First-principles data

GFN1-xTB (tight binding) run on B₃FeN₄ (P6̄m2, hexagonal) finished: atomic volume = 10 Å³/atom
DFT (PBEsol) run on HfN₂Zr (P6̄m2, hexagonal), (0001)-plane biaxial strain: -3.6%, cell clamped out of plane finished: mean nearest-neighbor separation = 2.204 Å, shortest Hf–neighbor distance in the first coordination shell = 2.198 Å, longest Hf bond length in the first coordination shell = 2.198 Å